## Ba₂SrPd₉ (#12), neutral Sr interstitial, calculated in a cell of 36 atoms
GGA-PBEsol results
remark: doubtful: it relaxed to a cell whose proportions differ from the given one's by over 8%
density of states N(E) averaged over approximately E_F ± 0.4 eV: 0.573 states/eV per atom

## Y₄AuAsSe₂ (#10), neutral Au-site vacancy, calculated in a cell of 32 atoms
GGA-PBEsol results
density of states N(E) averaged over approximately E_F ± 0.4 eV: 0.507 states/eV per atom

## Cr4GeSe8 (R-3m), Mn substituting for Cr (site 2 of 2), 1 in 8
r²SCAN results
density of states N(E) averaged over approximately E_F ± 0.4 eV: 0.383 states/eV per atom
spin polarisation near the Fermi level: 61.32 %
net magnetic moment of the simulation cell (spin only): 21.36 μ_B
max. atomic spin moment m_s: 3.421 μ_B

## ZrPd₃ (#139)
MS0 results
density of states N(E) averaged over approximately E_F ± 0.4 eV: 0.461 states/eV per atom

## Nb₃W₂Mo₂ (#69)
GGA-PBEsol results
density of states N(E) averaged over approximately E_F ± 0.4 eV: 0.617 states/eV per atom

## ZrTi₃N₄ (#139), B replacing N (next to 4 Ti and 2 Zr), 1-in-16 replacement
GGA-PBEsol results
density of states N(E) averaged over approximately E_F ± 0.4 eV: 0.386 states/eV per atom

## Au₄InSi (#2)
r²SCAN results
density of states N(E) averaged over approximately E_F ± 0.4 eV: 0.291 states/eV per atom

## Pt₄SSe₇ (#156), Sb replacing Pt (site 4 of 4), 1-in-12 replacement
HSE06+D3(BJ) results
remark: doubtful: it relaxed to a cell whose proportions differ from the given one's by over 8%
density of states N(E) averaged over approximately E_F ± 0.4 eV: 0.152 states/eV per atom

## Pt₃Ag₂ (#164), Zn replacing Pt (next to 3 Ag and 9 Pt), 1-in-21 replacement
r²SCAN results
density of states N(E) averaged over approximately E_F ± 0.4 eV: 0.670 states/eV per atom

## anti-ThCr2Si2-type La₂BiO₂, Sc replacing La, 1-in-10 replacement
BLYP results
density of states N(E) averaged over approximately E_F ± 0.4 eV: 0.181 states/eV per atom

## NbIr₂Rh (#123)
HISS results
density of states N(E) averaged over approximately E_F ± 0.4 eV: 0.252 states/eV per atom
Voigt–Reuss–Hill shear modulus: 229.6 GPa
Hill-averaged Young's modulus: 565.6 GPa
elastic stiffness c11: 589.9 GPa
elastic stiffness c12: 221.3 GPa
elastic stiffness c13: 239.9 GPa

## Si₇C₅Ge₂ (#119), Bi replacing Si (site 4 of 4), 14.3% Bi doping
GGA-PBEsol results
remark: doubtful
density of states N(E) averaged over approximately E_F ± 0.4 eV: 0.268 states/eV per atom